Compound  Functional  Remark  Result
vanadium on W's site beside C on S's site in free-standing monolayer 2H-WS2  r2SCAN+rVV10  not checked against measurements  formation energy when neutral (from bcc V, graphite, bcc W and α-S) 3.62 eV
Te-for-Se substitution in a freestanding 2H-phase WSe2 monolayer  r2SCAN+rVV10  not checked against measurements  formation energy in the 0 charge state from solid Te and solid Se 0.88 eV
Ta on Mo's site beside O on S's site in free-standing monolayer 2H-MoS2  HSE06 hybrid DFT  a lower bound, as the guest's own compounds aren't counted; not checked against measurements  charge-neutral defect formation energy for molybdenum-rich growth, with tantalum from the body-centered cubic metal and oxygen from O2 gas -3.19 eV; charge-neutral defect formation energy for sulfur-rich growth, with tantalum from the body-centered cubic metal and oxygen from O2 gas -4.65 eV